Within BEEF-vdW, AgInSbS₄ [Imma] is found to have a volume per atom of 24.3 Å^3/atom.

Y₆CSe₃S₂ [C2/m] was studied in r2SCAN meta-GGA, where its volume per atom equals 21.8 Å^3/atom.